First-principles data

At the r²SCAN level, monoclinic Ag3GaP2O8 (space group C2/m) shows a frequency of the lowest Γ-point optical mode (negative values denote imaginary frequencies) of -74.00 cm^-1, an average ε∞ of 3.716 and a direction-averaged n(0) of 1.928. According to GGA-PBEsol, trigonal HgZn3Se2Te2 (space group P3m1) has a calculated energy band gap of 0.00 eV.